DFT results

PBEsol predicts that the (110) surface of Ir3Rh2 in I4/mmm (5.7 Å film) has a work function of 5.33 eV.
HSE06 gives the Fe₂Pd₅ (001) surface in C2/c (3.5 Å thick film) a work function of 4.32 eV.
SCAN+rVV10 gives the (11-20) surface of MgVN2 in R-3m (7.2 Å film) a work function of 3.79 eV.
PBEsol gives the ScAlGe (100) surface in Cmcm (7.9 Å thick film) a work function of 3.92 eV.
HSE06 predicts that the Ru₅Rh (010) surface in Cm (6.7 Å thick film) has a work function of 4.48 eV.
LDA gives the Pt₄Cu (110) surface in I4/m (12.9 Å thick film) a work function of 5.49 eV.
rev-vdW-DF2 gives a (10-10)-oriented surface of hafnium mononitride (HfN) in P6₃/mmc (8.1 Å thick film) a work function of 3.80 eV. When HfN (Fm-3m) is measured, the work function is 3.7 eV.
BEEF-vdW predicts that the (110) surface of TiNbCN in I41md (4.6 Å film) has a work function of 3.94 eV.
vdW-DF-cx predicts that a (100) film of MoAl (about 8 Å thick, with Pt for the outermost Al) has a work function of 3.89 eV.
PBEsol gives the Ti₃Mo₂Pt (010) surface in Cmmm (6.6 Å thick film) a work function of 4.42 eV.
PBEsol predicts that the LaYInGa (110) surface in P4mm (10.4 Å thick film) has a work function of 3.20 eV.
PBEsol predicts that the Sc₂PdGa₃ (10-10) surface in P6₃/mmc (13.7 Å thick film) has a work function of 3.58 eV.
HSE06 predicts that the TaWN₂ (010) surface in Cmc2₁ (8.7 Å thick film) has a work function of 4.65 eV.
mBEEF predicts that the Nb₂Pd (100) surface in Fmmm (7.2 Å thick film) has a work function of 3.73 eV.
r2SCAN gives the Ba₄Sr₂Ca₃ (010) surface in C2/m (9.3 Å thick film) a work function of 2.44 eV.
PBEsol gives the CoCu₂Al₈ (001) surface in C2/m (9.9 Å thick film) a work function of 4.10 eV.
HSE06 predicts that the AgAuPdSn (110) surface in F-43m (13.8 Å thick film) (remark: doubtful) has a work function of 4.51 eV.
SCAN+rVV10 gives the (001) surface of Ta6RhPt5 in Immm (17.8 Å film) a work function of 4.69 eV.
LDA predicts that a sheet of PtPdSe4 in C2/m (2 layers) has a work function of 5.11 eV.
r2SCAN predicts that the YSc₂S₃ (10-10) surface in P-3m1 (9.6 Å thick film) has a work function of 3.67 eV.
PBEsol predicts that a (0001) thin film of TaNb₂Co₉ (around 12 Å in thickness, indices relative to the ordered structure's axes, outermost Co exchanged for Pt) has a work function of 5.45 eV.
BEEF-vdW predicts that a (10-11) thin film of Zn₄Al (around 10 Å thick, {733} surface in the parent cubic setting, substitutional Cd on the outermost Zn sites) has a work function of 4.40 eV.
HSE06 predicts that the VRuNiGa (100) surface in I-4m2 (5.7 Å thick film) has a work function of 4.55 eV.
MVS predicts that the PdNi₂P (010) surface in Cmcm (8.3 Å thick film) has a work function of 4.60 eV.
SCAN gives the (001) surface of RhGa4 in P-421c (9.7 Å film) a work function of 4.53 eV.
PBEsol gives the (001) surface of AgAs2 in P21/c (15.4 Å film) a work function of 4.77 eV.
r2SCAN-L predicts that the Fr₂BiF₆ (10-11) surface in P-3m1 (7.6 Å thick film) has a work function of 5.98 eV.
PBEsol predicts that the CaMnFeSi₂ (100) surface in I-4m2 (7.7 Å thick film) has a work function of 3.94 eV.
rev-vdW-DF2 gives the Ca₄AuZn (110) surface in P4/mmm (10.3 Å thick film) a work function of 3.09 eV.
WC gives a (001) thin film of diindium selenide (In₂Se) (approximately 9 Å thick, with Tl on the outermost In sites) a work function of 3.17 eV.
HSE06 predicts that the ScCo₄Sn₂Ge₄ (001) surface in I-42m (8.3 Å thick film) (remark: doubtful) has a work function of 4.82 eV.
PBEsol gives the (100) surface of Co3Ag2Al in C2/m (8.1 Å film) a work function of 4.37 eV.